MoCrMnAl [F-43m] was studied in GGA-PBEsol, where its cell volume per atom equals 12.8 Å³/atom. Within HSE, the (11-20) surface of VCo2Si3 [R3m] (7.5 Å film) is found to have a theoretical band gap E$_g$ of 0.00 eV. beta1-Cu3Al [Fm-3m] was studied in r2SCAN+rVV10+SOC, where its density of states within about 0.4 eV of the Fermi energy equals 0.256 states/eV per atom. Within r²SCAN, a neutral vacant Rb site in RbSnBi [P6$_3$mc] (supercell of 24 atoms) is found to have a theoretical energy of the lowest unoccupied state relative to the highest occupied state of 0.000 eV. The (110) surface plane of La$_2$RhPdGe$_4$ [Amm2] (7.7 Å thick) was studied in GGA-PBEsol, where its E$_{vac}$ − E$_F$ equals 3.77 eV. Within r2SCAN+D3(BJ), a neutral S vacancy (site 2 of 6) in TaW2S6 [Cm] (27-atom cell) is found to have a mean outward relaxation of the nearest neighbours around the defect of -0.037 angstrom and a maximum host-atom displacement of 0.104 angstrom. Within HSE, YZr$_3$Al$_8$ [P3m1] (remark: doubtful: it includes the strain energy of another functional's geometry) is found to have a ΔE$_f$ of -0.59 eV atom⁻¹. Within AM05, Sc3AuAl2 [P4/mmm] is found to have a density of states within about 0.2 eV of the Fermi energy of 0.754 states/eV per atom. Within HSE03, the (110) surface plane of Co$_2$Hf$_3$Si$_4$ [C2/m] (14.2 Å thick) is found to have a theoretical band gap E$_g$ of 0.00 eV. Within HSE, the (110) surface plane of VPd$_2$Ag [P4/mmm] (7.8 Å thick) (remark: doubtful) is found to have a density of states within about 0.2 eV of the Fermi energy of 0.499 states/eV per atom. Within GGA-PBEsol, Sn replacing P (3-fold site) in BaP$_3$ [C2/m] (substitution level 1/24) (remark: doubtful) is found to have a net spin magnetic moment per cell of 0.295 Bohr magnetons and a largest single-site spin moment (m$_{max}$) of 0.018 Bohr magnetons. Within r²SCAN, Al replacing Ni in tetragonal spinel nickel chromite (substitution level 1/4) (remark: doubtful: it includes the strain energy of another functional's geometry) is found to have a substitution energy of -6.38 eV. In$_4$PAsSb$_2$ [Amm2] was studied in PET-OMat-S (machine-learned potential), where its VRH shear modulus G equals 21.73 GPa, its Hill-averaged Young's modulus equals 55.66 GPa, its highest Γ-point phonon frequency of the simulation cell equals 261.6 cm^-1, its Poisson's ratio (Voigt–Reuss–Hill average) equals 0.281, its Vickers hardness predicted by an empirical model equals 3.281 GPa and its longitudinal sound speed in the polycrystalline material equals 3.696 km/s. Se replacing O (site 2 of 2) in BeH$_2$O$_2$ [P2$_1$2$_1$2$_1$] (substitution level 1/16) was studied in r²SCAN, where its substitution energy equals 4.72 eV. Within GGA-PBEsol, the (010) surface plane of ordered Hg$_{0.75}$Zn$_{0.25}$S [Cm] (10.1 Å thick) is found to have an ionisation energy of 5.64 eV. Within TM, a neutral vacant S site (site 3 of 3) in BeLa$_3$CrS$_7$ [P6$_3$] (supercell of 24 atoms) (remark: not the ground state) is found to have a net spin magnetic moment per cell of 8 Bohr magnetons and a largest single-site spin moment (m$_{max}$) of 3.516 Bohr magnetons.